Computed values

Ge–Si bond oxidation in Ge(SiH3)(OH)2-SiH3 (SiGe model cluster) by aqueous HO2⁻, 3 additional explicit water molecules, 1 M etchant, stepwise oxidation, alternative to the lowest pathway found; LC-ωPBE-D3(BJ)/SMD//B3LYP-D4 (remark: this method missed its lab check; ωB97M-V's barriers for Ge and SiGe are far above those from measured etch rates); ΔG‡ at 25 °C (maximum rise in G from the reactants or any prior minimum): 60.2 kJ/mol
F⁻-induced Si–O scission of SiF3-OSi(NH2)3 (SiON cluster model) in water, microsolvated by 3 extra waters, 1 mol/L etchant, associative route; ωB97M-V/SMD//B3LYP-D4 (remark: this method missed its lab check); ΔG‡ at 25 °C (maximum rise in G from the reactants or any prior minimum): 50.1 kJ/mol; log10 k (Eyring, per bond, k in s⁻¹, 25 °C, 1 M etchant): 4.0